Calculated properties

## gaseous MoH(CH3)Cp2
ωB97X-D3(BJ) results
dipole moment: 1.85 D

## neutral loss of OH on electron ionization of gaseous IrO2(OH) (products: IrO2⁺ + OH + 2 e⁻)
B2GP-PLYP-D3(BJ)//ωB97X-D3(BJ) results
remark: not checked against measurements
thermochemical threshold energy at 0 K: 13.84 eV

## atomic carbon on the aluminum-terminated (001) facet of the CuAl2 θ phase (one adatom per cell), slab cell with in-plane area A = 144 Å^2
DFT (r2SCAN) results
remark: not checked against measurements
fraction of reflected electrons that keep their in-plane wavevector: 0.75
fraction of electrons reflected into another band: 0.26

## a-InGaZnO (In:Ga:Zn = 1:1:2), O atom (bonded to 2 In and 2 Zn; 3.18 Å from the defect) at interstitial H (charge +1; as a hydroxyl; nearest metals Zn at 2.2 Å, Zn at 2.4 Å, Zn at 2.5 Å, Ga at 2.5 Å and In at 2.7 Å)
LAK on r2SCAN geometries results
remark: such values missed their lab check; a learned potential made the glass
quadrupole coupling C_Q of ¹⁷O: 1.80 MHz

## Co(CO)3(NO) on hydroxylated anatase TiO2(001) with 4.7 terminal OH per nm², associative (non-dissociative) adsorption at 0.78 nm⁻²
HSE06-D3//r2SCAN+rVV10 results
remark: not checked against measurements; the real surface's reconstruction is left out
adsorption energy (negative if bound): -0.67 eV

## tetragonal CoGa5Y (P4/mmm, tetragonal), relaxed using the r2SCAN functional
r2SCAN + spin-orbit coupling + Boltzmann transport with a constant mean free path results
remark: not checked against measurements
transverse orbital magnetoresistance Δρ/ρ (averaged over three axes, with field times mean free path at 100 T nm): 1.4 %
transverse orbital magnetoresistance Δρ/ρ (averaged over three axes, with field times mean free path at 1000 T nm): 41 %
longitudinal orbital magnetoresistance Δρ/ρ (averaged over three axes, with field times mean free path at 100 T nm): 0.40 %
longitudinal orbital magnetoresistance Δρ/ρ (averaged over three axes, with field times mean free path at 1000 T nm): 9.4 %

## an adlayer of atomic Al on Al/Sc-terminated Al3Sc(111), 1.16 nm² cell
r2SCAN+rVV10//rev-vdW-DF2 results
remark: not checked against measurements
mean formation energy per adsorbate (0.9 per nm², against Al(s)): 0.04 eV
mean formation energy per adsorbate (13.8 per nm², against Al(s)): -0.06 eV
mean formation energy per adsorbate (16.4 per nm², against Al(s)): 0.00 eV

## BN (F-43m), interstitial As, charge -1, no free-carrier scattering, 1e20 defects/cm³
r2SCAN + T-matrix and Boltzmann transport results
remark: this method missed its lab check on dopants that give free carriers; the defect's scattering is probably a little low
lattice thermal conductivity at 200 K: 415 W/(m K)
lattice thermal conductivity at 400 K: 222 W/(m K)
lattice thermal conductivity at 600 K: 193 W/(m K)

## gaseous ZnEt2(OMe2), name: (dimethyl ether)diethylzinc
binary-encounter-Bethe (BEB) theory on Hartree-Fock orbitals with an ωB97M-V threshold results
remark: not checked against measurements
electron-impact ionization rate coefficient (Maxwellian electrons, kT = 2 eV): 6.2e-16 m³/s
electron-impact ionization rate coefficient (Maxwellian electrons, kT = 3 eV): 4.4e-15 m³/s
electron-impact ionization rate coefficient (Maxwellian electrons, kT = 5 eV): 2.7e-14 m³/s
electron-impact ionization rate coefficient (Maxwellian electrons, kT = 10 eV): 1.4e-13 m³/s

## Si(100)-(2×1) slab with one OH at the same end of every dimer in a row and one H at the opposite end, surface Si atom (bonded to 3 Si, and to O of the adsorbate; 4.2 Å below the adsorbate-free surface's top heavy atom; one of 4 alike) beside reacted RuO4 (split into O2Ru (on Si) and 2 × O (on Si)), surface concentration Γ = 0.85 nm⁻²
PBEsol ΔSCF on r2SCAN+rVV10 geometries results
remark: its lab check passed, but had no case like this; other products may be lower
core-level Si 2p3/2 binding energy (from the vacuum level of the adsorbate-free surface, calibrated to one measured line): 104.29 eV
core-level Si 2p3/2 binding-energy shift (relative to the substrate's own line): 0.58 eV

## Mg–Sn pair (neutral atoms, isolated), head-on impact, CM-frame energies, lowest electronic state obtained
scalar-relativistic LDA results
remark: not checked against measurements
distance of closest approach (at 1000 eV): 0.522 Å
distance of closest approach (at 3000 eV): 0.3517 Å

## a-InGaZnO4 cooled at a rate of 270 × 10¹² K/s, O atom (bonded to 2 In and 1 Zn; 2.88 Å from the defect) at interstitial H (charge -1; as H on metal; nearest metals Ga at 1.7 Å, In at 2.0 Å, In at 2.7 Å, Ga at 3.1 Å and Ga at 3.1 Å)
HSE06 on r2SCAN geometries results
remark: such values missed their lab check; a learned potential made the glass; usually not the lowest form at this charge
quadrupole coupling C_Q of ¹⁷O: 5.99 MHz

## gas-phase ion-pair formation e⁻ + ZnMe2(py) → ZnMe(py)⁺ + CH3⁻ + e⁻, py: pyridine
B2GP-PLYP-D3(BJ)//ωB97X-D3(BJ) results
remark: not checked against measurements
thermochemical threshold energy at 0 K: 7.65 eV

## GaN, Fe interstitial (Fe(i)), charge +2, spin 2, about Cs symmetry, nucleus: Ga with 4 N at 1.93 to 1.99 Å, 3.91 Å from the atom with the most spin
PBEsol on HSE06 geometries results
quadrupole coupling eQVzz/h of ⁶⁹Ga: 19.3 MHz
net spin on the atom (in its Voronoi cell): 0.020 electrons

## single Pt-for-Ni substitution 3.8 Å under the terminating Si plane of NiSi2(111)
rev-vdW-DF2 results
height of Pt above the clean surface's top atoms: -3.75 Å
displacement of Pt from the lattice site: 0.06 Å
distance from Pt to the nearest Si: 2.46 Å
Bader charge of Pt: -1.99 e
largest displacement of a host atom: 0.20 Å

## β-Si3N4(0001) with 6.0 OH and 6.0 NH per nm², carrying the product of Ru(dmbd)(CO)3 → Ru(dmbd)(CO)2* + CO, reaction Ru(dmbd)(CO)2* + H2 → Ru(dmbd)(CO)(H2)* + CO, surface cell area 1.50 nm²
rev-vdW-DF2//r2SCAN+rVV10 results
remark: not checked against measurements; the adsorbed and transition states count from slightly different forms of the surface; the reference surface relaxed to a lower form; the slab has a lower form
activation barrier (from the adsorbed state): 1.67 eV

## cleavage of O from the cyclic adsorbate cyclo[C(C(C)(CH3))CHCHC(CO)CHCH]*, leaving cyclo[C(C(C)(CH3))CHCHC(C)CHCH]* and O*, on Ru(10-11)
harmonic transition-state theory on rev-vdW-DF2 results
remark: this method missed its lab check on barriers
log10 of the forward rate constant in s⁻¹ (200 °C): 2.5
log10 of the forward rate constant in s⁻¹ (300 °C): 4.4
log10 of the forward rate constant in s⁻¹ (400 °C): 5.7
log10 of the backward rate constant in s⁻¹ (300 °C, per site at unit coverages): -0.8

## gaseous WOCl4(NHMe2), name: tetrachloro(dimethylamine)oxotungsten
r2SCAN-D4//ωB97X-D3(BJ) results
remark: not checked against measurements
vertical ionization energy: 9.90 eV
adiabatic ionization energy (the cation is in loosely held pieces): 8.46 eV
vertical electron affinity: 2.76 eV
adiabatic electron affinity: 3.04 eV
anion vertical detachment energy: 3.21 eV

## vacancy of O at the 180° domain wall on (11-20) in R3c LiNbO3, Y-type wall, q = +2, defect at (0.625, 0.875, 0.25) in the rhombohedral cell of the paraelectric parent, 82 Å² of wall per defect
HSE06 on r2SCAN+rVV10 geometries results
remark: not checked against measurements; uncorrected for its images' field, which can attract the wall
binding energy to the wall (positive if they attract): 0.174 eV
size of its energy difference between the two domains: 0.032 eV

## NMe3 adsorbed on bare Ge(100), with buckled dimers (p(2×2)), coverage 0.78 per nm², intact
rev-vdW-DF2//r2SCAN+rVV10 results
remark: the same calculation in r2SCAN+rVV10 missed its lab check
adsorption energy (negative if bound): -1.26 eV

## O vacancy in the vicinity of the a-InGaZnO4/a-SiO2 interface, 1.6 Å into the amorphous SiO2 from interface 1, total charge +1, reaction: H in the O vacancy → the vacancy + H on a nearby anion
DFT (r2SCAN) results
remark: one path at one site in one model; may include a change elsewhere in the stack; only H's modes are counted; not checked against measurements
zero-point correction to the forward barrier (with hydrogen): -0.064 eV
zero-point correction to the forward barrier (with deuterium): -0.045 eV
zero-point correction to the reverse barrier (with hydrogen): -0.145 eV
zero-point correction to the reverse barrier (with deuterium): -0.102 eV
zero-point correction to the reaction energy (with hydrogen): 0.081 eV
zero-point correction to the reaction energy (with deuterium): 0.057 eV

## α-cristobalite SiO2(101) with 4.9 single silanols per nm², reaction O-SiH3* + N2H4 → O-SiH2(NHNH2)* + H2 (co-reactant's ligand exchange; following O-H* + SiH3(NiPr2) → O-SiH3* + HNiPr2; the grafted Si is bonded to one O of the surface), 1.63 nm² cell
r2SCAN+rVV10 results
remark: this method missed its lab check on barriers; a higher saddle may lie on the way
activation barrier (from the adsorbed state): 1.37 eV
transition-state energy (relative to the separated reactants): 0.40 eV
reverse barrier (from the adsorbed products): 1.39 eV

## second transition state for Ge–O bond breaking in GeO2 etching by liquid water (cluster model Ge(OH)3-OGeH3), 3 further explicit waters, in pure water, associative path; at this point: 2 H transfers
B3LYP-D4/C-PCM results
Ge-O distance (bond to the leaving group): 1.816 Å
magnitude of the imaginary frequency: 652 cm-1

## a free-standing (010) film of 6 cation layers cut from polar orthorhombic (Pca21) Hf0.5Zr0.5O2, polar axis c, Hf and Zr in alternate planes, 1×2 cell, bare
r2SCAN+rVV10 results
remark: not checked against measurements; it may have no barrier to the lower form; only metastable
surface stress along the cell's 5.06 Å edge (positive if tensile): -2.25 N/m
surface stress perpendicular to the cell's 5.06 Å edge (positive if tensile): 1.12 N/m
magnitude of the shear surface stress along the cell's 5.06 Å edge: 0.08 N/m

## gas-phase reaction IrCp(C4H6) → Ir(C4H6) + Cp, C4H6: butadiene
a collision-limit estimate on CCSD(T)//PBE0-D3(BJ) results
remark: not checked against measurements
log10 of an upper bound on the high-pressure rate constant in s⁻¹ (200 °C): -37.3
log10 of an upper bound on the high-pressure rate constant in s⁻¹ (300 °C): -27.1
log10 of an upper bound on the high-pressure rate constant in s⁻¹ (400 °C): -20.0

## rearranged form of bare C54-TiSi2(001), removal of one surface atom as Ti(g), 1.57 nm² supercell
r2SCAN+rVV10 results
remark: not checked against measurements; an upper bound
removal energy (at the easiest site found, with any ligands taken from the surface): 6.74 eV

## gas-phase ligand-exchange reaction VOCl3 + Al(CH3)3 → VO(CH3)Cl2 + Al(CH3)2Cl
ωB97M-V//ωB97X-D3(BJ) results
remark: not checked against measurements
activation enthalpy at 298 K (from separated reactants, singlet path): -31.3 kJ/mol

## Zr–Cd pair (neutral atoms, isolated), lowest potential curve found, separated-atom asymptote set to zero
scalar-relativistic ωB97M-V results
remark: not checked against measurements
interaction energy (0.3 Å apart): 11272.8 eV
interaction energy (0.35 Å apart): 7743.3 eV
interaction energy (0.4 Å apart): 5373.0 eV
interaction energy (0.45 Å apart): 3802.0 eV
interaction energy (0.5 Å apart): 2783.4 eV
interaction energy (0.6 Å apart): 1600.1 eV

## amorphous Ga-Zn oxide (Ga:Zn = 2:1), Zn atom (neighbours O at 1.93, 1.95, 2.08 and 2.10 Å; H at 1.79 Å; nearest metal Zn at 2.94 Å; 1.79 Å from the defect) at interstitial H (charge 0; as H on metal; nearest metals Zn at 1.8 Å, Zn at 1.9 Å, Zn at 2.8 Å, Zn at 3.1 Å and Ga at 3.3 Å)
HSE06 on r2SCAN geometries results
remark: a learned potential made the glass; the isotropic part lacks core polarization; this form is never the stable one in HSE06
isotropic ⁶⁷Zn hyperfine coupling: -43.9 MHz
principal ⁶⁷Zn hyperfine value (smallest in size): -27.8 MHz
principal ⁶⁷Zn hyperfine value (middle in size): -47.3 MHz
principal ⁶⁷Zn hyperfine value (largest in size): -56.4 MHz

## the gas-phase dissociation GeMe(OH)⁻ → GeMe + OH⁻
ωB97M-V//ωB97X-D3(BJ) results
remark: not checked against measurements
dissociation energy at 0 K: 2.90 eV

## polar orthorhombic (Pca21) ZrO2 with Ga on 12.5% of the cation sites and F on 6.25% of the anion sites, stress-free, one quasi-random Zr28Ga4O60F4 cell
r2SCAN+rVV10 results
density: 5.934 g/cm³
effective polar phonon frequency: 266 cm-1

## the gas-phase silylation Cu(iPr-amd) + Si2H6 → Cu(SiH3) + SiH3N(C(CH3)(NCH(CH3)2))(CH(CH3)2), iPr-amd: N,N'-diisopropylacetamidinate
transition-state theory with Eckart tunneling on r2SCAN-D4//ωB97X-D3(BJ) results
remark: not checked against measurements; overstated, as the saddle lies below the reactants
log10 of the rate constant in cm³ molecule⁻¹ s⁻¹ (100 °C, high-pressure limit): -9.5
log10 of the rate constant in cm³ molecule⁻¹ s⁻¹ (200 °C, high-pressure limit): -9.4
log10 of the rate constant in cm³ molecule⁻¹ s⁻¹ (300 °C, high-pressure limit): -9.5
log10 of the rate constant in cm³ molecule⁻¹ s⁻¹ (400 °C, high-pressure limit): -10.0